Task: estimate the RPBE//rev-vdW-DF2 result for SiHCl3 adsorbed on Si-terminated IrSi(011) (axes b < a < c) precovered with 19.1 Ir per nm² (1.57 nm² cell) (remark: the same calculation in rev-vdW-DF2 missed its lab check on clean surfaces; the surface itself rearranges; it may split as it lands; it binds differently on the clean surface).
Answer: E_ads − E_ads(clean surface), positive if weaker -0.06 eV

Q: What does r²SCAN+rVV10 give for non-polar orthorhombic (Pbcn) Hf0.5Zr0.5O2 with Se on 6.25% of the anion sites (stress-free, one quasi-random Hf16Zr16O60Se4 cell) (remark: not checked against measurements)?
A: The shortest pseudocubic lattice parameter is 5.052 Å, the length of the middle pseudocubic axis is 5.275 Å and the max(a_pc, b_pc, c_pc) is 5.723 Å.

Task: estimate the optB88-vdW//rev-vdW-DF2 result for SiI₃N(C(CH₃)(NCH₃))(CH₃)* → Me-amd* + SiI₃* on the Co/Si-terminated CoSi₂(110) surface (Me-amd: N,N'-dimethylacetamidinate) (remark: the same calculation in rev-vdW-DF2 missed its lab check; the saddle is mainly another motion than the bond's breaking; further bonds break past the saddle).
Answer: transition-state energy referenced to the vapour-phase reactant -0.79 eV

Q: What does RPBE on r²SCAN+rVV10 geometries give for the short-circuited Ru(0001)/Pca2_1-Hf₀.₅Zr₀.₅O₂(111)/Ru(0001) heterostructure (6 cation planes thick, ordered alloy, hcp Ru strained to fit the film, abrupt single-domain model, polarization counted from cubic fluorite, with V in place of all the outermost cations and 1/2 O added for each outermost cation at its top interface, polarized away from the top interface) (remark: not checked against measurements; sensitive to spin)?
A: The Δ(E_CBM − E_F) at the top interface relative to the stoichiometric termination is 0.25 eV.